At the CCSD(T)//ωB97X-D3(BJ) level, the dissociative attachment process e + CrOCl2 → O + CrCl2⁻ in the gas phase (remark: not checked against measurements; some of this molecule's thresholds have a large triples correction) shows a thermodynamic energy threshold E_thr at 0 K of 2.51 eV. According to optB88-vdW//rev-vdW-DF2, Mo(HCl)(NH) adsorbed on Mo/N-terminated β-Mo2N(001) (remark: the same calculation in rev-vdW-DF2 missed its lab check; some starts fell apart, so it may be short-lived) has a formation energy relative to Mo(s), HCl(g), NH3(g) and H2(g) of 0.36 eV. According to HSE06, a Hf atom (bonded to 6 O at 1.95 to 2.54 Å; 5.3 Å into the amorphous HfO2 from the interface) in a stack of HfO2/Si(001) (remark: one small model of the interface) has a ground-state intrinsic atomic orbital charge q_IAO of Hf of 1.61 e. At the LDA on r2SCAN+rVV10 geometries level, a (10-10) 180° domain wall decorated with a nitrogen vacancy in wurtzite AlN (zigzag wall with the IDB* structure, biaxial strain ⊥ c = +2%, q = +1, wall area 93 Å²/defect, wall planarity enforced during motion) (remark: not checked against measurements) shows an energy barrier for moving the defect-free domain wall over the same wall area of 2.367 eV. At the HSE06 level, δ-Pd2Al3 (remark: not checked against measurements) shows a ballistic conductance per unit area across the (0001) plane of 0.442 ×10¹⁵ S/m², a ballistic conductance per unit area across the (10-10) plane of 0.559 ×10¹⁵ S/m², a ballistic conductance per unit area across the (11-20) plane of 0.549 ×10¹⁵ S/m², a ballistic conductance per unit area across the (10-11) plane of 0.532 ×10¹⁵ S/m² and a ballistic conductance per area, mean over all planes of 0.523 ×10¹⁵ S/m². At the PBEsol level, randomly placed Pd vacancies in Pd2Si [P-62m] (3.2 per 100 lattice sites, or 5% of the Pd sites) shows a shortest Si–Si distance of 2.93 Å, a closest Si···Pd contact of 2.32 Å and a shortest Pd–Pd distance of 2.74 Å. At the rev-vdW-DF2//r2SCAN+rVV10 level, the reaction O-H* + Hf(NEtMe)4 → O-Hf(NEtMe)3* + HNEtMe (first ligand exchange) on hydroxylated α-Al2O3(0001), with 5.1 terminal OH and 5.1 bridging OH per nm² (1.37 nm² simulation cell) (remark: r2SCAN+rVV10 missed its lab check on barriers; no saddle was found; the barrier from the intact adsorbed state is unknown) shows an overall barrier height, largest energy difference between any state and a later, higher one, counting desorption of 0.40 eV. According to r2SCAN, oxygen-site nitrogen complexed with indium-site silicon in bixbyite diindium trioxide [#206] (charge 0, C1 symmetry, atom: the defect's N, with 1 Si, 3 In and 1 O as neighbours) (remark: the structure may be metastable in r2SCAN) has a highest local vibrational mode (LVM) frequency with only this atom allowed to move of 794 cm^-1, a ν̃_E (intermediate-stiffness axis, all other atoms fixed) of 497 cm^-1 and a ν̃_E (softest axis, all other atoms fixed) of 494 cm^-1.